Computed values

Q: What does rev-vdW-DF2 give for SiH$_{3}$SiHSiH$_{3}$ adsorbed on the silicon-terminated (021) face of the C49 polymorph of TiSi$_{2}$ (a axis shortest, b axis longest)?
A: The shortest bond from adsorbate Si to surface Ti is 2.84 Å, the shortest bond from adsorbate H to surface Ti is 1.87 Å, the shortest bond from adsorbate Si to surface Si is 2.31 Å, the longest Si-H bond length within the adsorbate is 1.62 Å and the longest Si-Si bond length within the adsorbate is 2.37 Å.